Simulation summary

We ran LDA on Al5 Ru2 Ti1 (Pmmm) and found that its formation energy is -0.4 eV per atom. When Au1 Pd1 Sb2 (P3̄m1) (at 4 GPa) is calculated with r2SCAN, the density of states within about 0.2 eV of the Fermi level is 0.384 states/eV per atom and the mean Fermi velocity is 8.118 10⁵ m/s. We ran GFN1-xTB (tight binding) on Ir7 Ru1 (Fm3̄m) and found that its bulk modulus is 210 GPa. When Bi1 P1 Te1 Zn1 (R3̄m) (+1% biaxial strain in the (0001) plane) is calculated with r2SCAN+D3(BJ), the energy relative to the unstrained cell is 1.679 meV/atom and the mean in-plane stress, positive in tension is 1.049 GPa. We ran PET-OMAD-S (machine-learned potential) on C3 Si7 (Cm) and found that its volume is 14 Å³ per atom. We ran r2SCAN50 on ordered AlAs₀.₈Sb₀.₂ (Imm2) (+1.2% biaxial strain in the (001) plane) and found that its computed band gap is 3.6 eV. When Al6 Sc1 Y2 Zn6 (Fmmm) is calculated with r2SCAN, the lattice constant a is 5.685 Å, the lattice constant b is 11.00 Å, the lattice constant c is 17.07 Å, the density is 4.837 g/cm³, the mean distance to the nearest neighbour is 2.576 Å and the shortest distance from Y to its first shell of neighbours is 3.077 Å. We ran SCAN+rVV10 on Al1 Ba1 O4 Pr1 (I4mm) and found that its formation energy is -3.4 eV per atom. When Nb5 Si3 Ti1 (R3) is calculated with r2SCAN, the density of states within about 0.2 eV of the Fermi level is 0.454 states/eV per atom. We ran PBEsol on GaSc7N8 (R-3m) (remark: doubtful: the gap is so narrow that the bands may be crossed or inverted) and found that its computed band gap is 0.1 eV. We ran r2SCAN on defect chalcopyrite HgGa₂Se₄ (I4̄) (+1% uniaxial strain along [001]) and found that its volume is 26 Å³ per atom. When Rh2 Ta1 (Cmmm) (+1.5% biaxial strain in the (100) plane, other dimensions held) is calculated with r2SCAN, the mean distance to the nearest neighbour is 2.716 Å, the shortest distance from Rh to its first shell of neighbours is 2.692 Å and the longest distance from Rh to its first shell of neighbours is 2.924 Å. We ran HSE06+D3(BJ) on Se5 V2 (Pmmn) and found that its computed smallest direct gap is 1.097 eV. When Sr3Y4O9 (R3) is calculated with PBEsol, the computed smallest direct gap is 3.670 eV. We ran rVV10 on C₄H₅BrClN₃ (P1̄) (+3% biaxial strain in the (001) plane) and found that its computed smallest direct gap is 2.334 eV. When Fe2 Ni9 Pd1 (P4/mmm) is calculated with MACE-MPA-0 (machine-learned potential), the formation energy is 0.0 eV per atom. We ran r2SCAN on NiPtIn3 (P2/m) and found that its density of states within about 0.2 eV of the Fermi level is 0.266 states/eV per atom. We ran SOGGA11-X on C1 S2 (P4₂/mnm) (at 4 GPa) and found that its computed band gap is 4.7 eV. We ran r2SCAN on Ta1 W8 (I4/mmm) and found that its formation energy is 0.0 eV per atom. When Ag2 Ba1 Se4 Tl1 (I4̄2m) is calculated with PET-OMAD-S (machine-learned potential), the formation energy is -0.6 eV per atom. When Mg4ZnS5 (R3m) is calculated with sX-LDA, the computed band gap is 3.5 eV. When Al2 As7 B3 Ga2 (R3m) (-1.5% biaxial strain in the (0001) plane) is calculated with r2SCAN, the computed band gap is 0.5 eV. When In1 Ru1 Sc1 Ta1 (P4mm) is calculated with PET-MAD-S 1.6 (machine-learned potential), the bulk modulus is 106 GPa. When Sr2NiO4 (I4/mmm) (spins ferromagnetic) is calculated with PBEsol, the density of states within about 0.4 eV of the Fermi level is 0.999 states/eV per atom, the spin polarisation near the Fermi level is -17.65 % and the largest spin moment on one atom is 0.178 μB. We ran r2SCAN on Pd2NiSn4 (R-3m) and found that its density of states within about 0.2 eV of the Fermi level is 0.351 states/eV per atom. When Hg3SnSe2Br6 (C2/m) is calculated with HSE06, the density is 5.638 g/cm³, the mean distance to the nearest neighbour is 2.587 Å, the lattice constant a is 13.70 Å, the lattice constant b is 7.913 Å, the lattice constant c is 7.380 Å and the β of the conventional cell is 89.99 °. We ran PBEsol on S5 Se2 Zn7 (R3̄m) (at 4 GPa) and found that its volume is 16 Å³ per atom. We ran PBEsol on Ni2BiSbO8 (Imm2) and found that its density of states within about 0.4 eV of the Fermi level is 0.303 states/eV per atom, its spin polarisation near the Fermi level is -21.78 % and its largest spin moment on one atom is 0.788 μB. When C₆H₈Cl₂N₂Ni (P2/c) (at 6 GPa) is calculated with rVV10, the lowest optical phonon at the zone centre (negative if imaginary) is -39.36 cm⁻¹. We ran SevenNet-0 (machine-learned potential) on Pb7 S1 Te6 (C2/m) and found that its shear modulus (Hill average) is 20.05 GPa, its Young's modulus (Hill average) is 51.24 GPa, its Poisson's ratio (Hill average) is 0.278, its longitudinal speed of sound in a polycrystal is 2.888 km/s, its transverse speed of sound in a polycrystal is 1.602 km/s and its elastic Debye temperature is 163.8 K. When Sb1 Te3 (Cmcm) is calculated with vdW-DF-cx, the computed band gap is 0.0 eV. We ran HSEsol on F2 Fr3 H1 (P3̄m1) and found that its elastic constant C33 is 28.21 GPa, its elastic constant C44 is 12.39 GPa, its Poisson's ratio (Hill average) is 0.287, its longitudinal speed of sound in a polycrystal is 2.164 km/s, its transverse speed of sound in a polycrystal is 1.183 km/s and its elastic Debye temperature is 127.3 K.